Ag5Cu, slab cut parallel to the (010) plane, film thickness ca. 8 Å, Miller–Bravais indices {11-20} in the hexagonal parent, Cd substitution at the outermost Ag positions by DFT (r2SCAN) -> DOS near EF (about ±0.2 eV) 0.311 states/eV per atom
TiMoC, (11-20) film, about 8 Å thick, with Zr for the outermost Ti by hybrid DFT (HSE06) -> DOS near EF (about ±0.2 eV) 0.429 states/eV per atom
Ru2CoAl2 [I4/mmm], (001)-oriented surface, 7.0 Å thick film by DFT (LDA) -> DOS near EF (about ±0.2 eV) 1.053 states/eV per atom, spin polarization near the Fermi level -25.37 %, highest spin moment of any atom 1.713 μ_B, magneto-crystalline anisotropy energy per atom (positive values indicate an easy axis) 0.066 meV per atom, magnetocrystalline anisotropy energy per unit film area (positive for an easy axis) 0.576 mJ/m², orbital part of the moment on the most strongly magnetic element 0.108 μ_B
BaLaTe2 [R-3m], (10-10)-oriented surface, 5.4 Å thick film by DFT-PBEsol -> DOS near EF (about ±0.2 eV) 0.927 states/eV per atom
PdSn [P6_3/mmc], (10-10)-oriented surface, 7.1 Å thick film by optB88-vdW -> DOS near EF (about ±0.2 eV) 0.466 states/eV per atom
Mg3La3Pd2In [P-62m], (10-10)-oriented surface, 19.6 Å thick film by MS-B86bl -> DOS near EF (about ±0.2 eV) 0.784 states/eV per atom
SrCu3, slab cut parallel to the (11-20) plane, thickness of about 10 Å, with substitution of the outermost Cu by Ag by DFT-PBEsol (remark: doubtful) -> DOS near EF (about ±0.2 eV) 0.464 states/eV per atom
Hf2TaSi2 [P4/mbm], (100)-oriented surface, 6.8 Å thick film by r2SCAN+rVV10 -> DOS near EF (about ±0.2 eV) 0.760 states/eV per atom